Calculated properties

1. *RuH(PF2)(PF3)2 → *Ru(PF2)(PF3)2 + *H over Ru(0001): rev-vdW-DF2 d(Ru–H) at the transition state for the bond being cleaved 2.98 angstrom, magnitude of the imaginary frequency at the transition state in the rigid-slab approximation 393 cm-1, net Bader charge on the adsorbate in the activated complex -0.46 e, zero-point energy correction to the forward activation energy -0.05 eV